RuAl [#221], N_i-O_i defect pair, CsCl prototype, 108 atoms in the defect-free supercell | DFT-r2SCAN (remark: not checked against measurements; the interaction reaches far, so further shells and periodic images may matter) | E_bind for the most energetically favourable geometry found (positive if bound) -0.086 eV
Mo [Im-3m], C-H pair (interstitial C and interstitial H), 108-site supercell, 3.58 Å apart, sharing 1 host neighbour, C beside 6 Mo, H beside 4 Mo | DFT-r2SCAN (remark: not checked against measurements; the interaction reaches far, so further shells and periodic images may matter) | binding energy E_b (positive values indicate an attractive interaction) 0.081 eV
Cu [#225], Co-F complex formed by replacing two Cu atoms with one Co and one F, supercell of 108 sites, pair 4.61 Å apart on sites 4.37 Å apart, no host atom adjacent to both | RPBE on rescaled r²SCAN geometries (remark: the same calculation in r2SCAN missed its lab check on indium's pairs in Cu and Ag) | binding energy E_b (positive values indicate an attractive interaction) 0.017 eV
Ru [P63/mmc], Cu-H pair (Cu on Ru's site and interstitial H), 96-site supercell | DFT-r2SCAN (remark: not checked against measurements) | E_bind for the most energetically favourable geometry found (positive if bound) 0.063 eV